the tantalum carbide Ta3C2 [R-3m, no. 166] was studied in TM, where its heat of formation equals -0.71 eV/atom.

Within PET-OMat-S (machine-learned potential), CsKRb2Mg4Bi4 [I4mm, no. 107] (remark: without LO-TO splitting) is found to have a highest-frequency Γ mode without LO–TO splitting of 229 cm-1.

Na2CaGeCl6 [R3, no. 146] (-1.5% (0001) biaxial strain) was studied in GGA-PBEsol, where its E(ε) − E(0) equals 1.314 meV atom⁻¹ and its average in-plane stress (σxx + σyy)/2 (tensile > 0) equals -0.556 GPa.

Within r²SCAN, the yttrium indium bismuth oxide Y2InBiO7 [Ama2, no. 40] (remark: doubtful: the cell and its end members may not have kept one structure) is found to have a mixing enthalpy with respect to Cmcm Y3BiO7 and Cmcm In3BiO7 of -15.10 meV atom⁻¹.

Within r²SCAN, ZrAuCuSn [F-43m] is found to have a heat of formation of -0.20 eV/atom.

Within r²SCAN, Cu2HgSiSe4 [I-42m, no. 121] is found to have an average volume per atom of 22.5 Å³ per atom.

Within HSE, the lithium yttrium palladium silicide LiYPdSi [F-43m, no. 216] is found to have a wavenumber of the lowest-lying optical phonon at the Brillouin zone centre (negative if imaginary) of 155.2 cm-1.

AlGaO2Cl2 [Pmm2] was studied in SevenNet-l3i5+D3(BJ) (machine-learned potential), where its bulk elastic modulus equals 43 GPa.

Within r²SCAN, the barium titanium tin oxide Ba2TiSnO6 [C2/m, no. 12] (fixed Ba2PbSnO6 cell) (remark: doubtful: two programs disagree under PBEsol) is found to have a wavenumber of the lowest-lying optical phonon at the Brillouin zone centre (negative if imaginary) of 12.75 cm-1.

Within DD-r2SCANH, the thallium gold iodide TlAuI2 [C2/m, no. 12] (ε_[001] = +1%, uniaxial) is found to have a theoretical bandgap energy of 3.08 eV.

Within r2SCAN+D4, barium bismuthate [R3, no. 146] is found to have a theoretical Eg^dir of 2.096 eV.

intermetallic HfTiZn [P4/nmm, no. 129] was studied in GGA-PBEsol (remark: without LO-TO splitting), where its highest-frequency Γ mode without LO–TO splitting equals 279 cm-1.

intermetallic YRuCu [Imma, no. 74] (+1% (001) biaxial strain) was studied in HSE, where its DOS near EF (about ±0.2 eV) equals 0.478 states/eV per atom, its E(ε) − E(0) equals 2.150 meV atom⁻¹ and its average in-plane stress (σxx + σyy)/2 (tensile > 0) equals 1.929 GPa.

Within r²SCAN, Rb2K2Ag2AsP [Pm, no. 6] is found to have an average volume per atom of 30.5 Å³ per atom.

Within GGA-PBEsol, intermetallic Nb3V3Al2 [I4mm, no. 107] is found to have a longitudinal wave speed cL in a polycrystal of 5.922 km s⁻¹, an aggregate shear-wave velocity VS of 2.768 km s⁻¹ and a θD from elastic constants of 373.4 K.

Within GGA-PBEsol, TaPt8 [I4/mmm] (-0.8% uniaxial strain along [100]) is found to have an average volume per atom of 15.1 Å³ per atom.